DFT results

1. SrLaSbS (space group R3m), constrained to the SrLaAsS lattice: TM average DOS within approximately ±0.2 eV of the Fermi level 0.116 states/eV per atom